First-principles data

[HSE06 hybrid DFT] ScMo2B6 (P6/mmm, #191): density of states within about 0.4 eV of the Fermi energy = 0.325 states/eV per atom, Voigt–Reuss–Hill shear modulus = 210.2 GPa, Hill Young's modulus EH = 506.5 GPa, elastic stiffness coefficient c11 = 626.6 GPa, elastic stiffness coefficient c12 = 109.4 GPa, elastic stiffness coefficient c13 = 179.1 GPa
[GGA-PBEsol] Ti2CoNiGe2 (Pmc21, #26), in the unit cell of Ti2CoIrGe2: density of states within about 0.4 eV of the Fermi energy = 0.800 states/eV per atom, Voigt–Reuss–Hill shear modulus = 73.96 GPa, Hill Young's modulus EH = 188.0 GPa, isotropic Poisson ratio (VRH) = 0.271, longitudinal sound velocity vl (polycrystalline) = 5.801 km s⁻¹, S-wave velocity of the polycrystalline material = 3.252 km s⁻¹